Calculated properties

- HfZrO4 [Pc], Sc on Hf's site next to Y on Zr's site, polar orthorhombic phase, Hf and Zr in alternate (001) planes, charge -1, spin 1/2, about C1 symmetry, nucleus: Zr with 7 O at 1.99 to 2.27 Å, 3.13 Å from the atom with the most spin: r²SCAN on HSE06 geometries (remark: this charge is never the stable one; the isotropic part lacks core polarization; in a test radical the isotropic part was over 25% off the all-electron value) b(⁹¹Zr) (axial hf coupling, A∥ = a + 2b) -0.28 MHz
- monoclinic ZrO2 [P21/c], La on Zr's site next to a vacancy of O, charge +2, spin 1/2, on the O site with 3 Zr at a mean 2.09 Å, about C1 symmetry, nucleus: Zr with 7 O at 2.04 to 2.62 Å, 2.62 Å from the atom with the most spin: HSE06 (remark: the isotropic part lacks core polarization) b(⁹¹Zr) (axial hf coupling, A∥ = a + 2b) -0.30 MHz